Calculated properties

At the MACE-MPA-0 (machine-learned potential) level, KLiMgO2 in C2/m shows a lowest Γ-point phonon frequency excluding acoustic modes (imaginary reported as negative) of 47.46 cm^-1.

According to r²SCAN, Y2CuIn in P4/mmm has an average DOS within approximately ±0.2 eV of the Fermi level of 0.678 states/eV per atom, an isotropically averaged Drude plasma energy of 3.975 eV, an ω_p (basal plane) of 4.073 eV, a bare c-axis plasma frequency ω_p,c of 3.771 eV, a direction-averaged ρλ of 15.53 10⁻¹⁶ Ω m² and a bulk resistivity × MFP, basal plane of 14.81 10⁻¹⁶ Ω m².

At the HISS level, TaRuCoZn in F-43m shows a lowest Γ-point phonon frequency excluding acoustic modes (imaginary reported as negative) of 188.1 cm^-1.

At the PBEsol level, Co2PdSn4 in R-3m shows an average DOS within approximately ±0.2 eV of the Fermi level of 0.590 states/eV per atom, an isotropic shear modulus μ (Hill approximation) of 50.76 GPa, a Hill-averaged Young's modulus of 133.6 GPa, a C11 of 169.9 GPa, a C12 of 99.81 GPa and a C13 of 90.35 GPa.

According to SevenNet-0 (machine-learned potential), Zr2NbSb in Ama2 (remark: without LO-TO splitting) has a maximum zone-center phonon frequency (no LO-TO splitting) of 217 cm^-1.

At the r²SCAN level, BaMg2O3 in Immm (P = 2 GPa) shows a longest Mg bond length in the first coordination shell of 2.089 Å and a relative volume variation of -1.617 %.

According to HSE06, MgHf2Pd3 in P4/mmm has an average DOS within approximately ±0.2 eV of the Fermi level of 0.486 states/eV per atom.

According to PBEsol, Cu3AgIn in Cm (P = 10 GPa) has an average DOS within approximately ±0.2 eV of the Fermi level of 0.268 states/eV per atom.

According to HSE06, Ga2AlP3 in P3m1 (+2% equibiaxial strain in (0001), other strain components zero) has a calculated E_g (direct) of 2.444 eV.

At the MACE-MPA-0 (machine-learned potential) level, Cu5Ag in F-43m (remark: without LO-TO splitting) shows a maximum zone-center phonon frequency (no LO-TO splitting) of 339 cm^-1.

At the PBEsol+DMFT level, VCrIr3Mn3 in P-6m2 shows a largest long-lived d-shell local moment in the paramagnetic state of 1.023 Bohr magnetons, a largest instantaneous d-shell magnetic moment of 2.338 Bohr magnetons and a quasiparticle mass enhancement factor m*/m_b of 1.770.

According to PBEsol+DMFT, V2TaSi2 in P4/mbm has a calculated E_gap of 0.00 eV.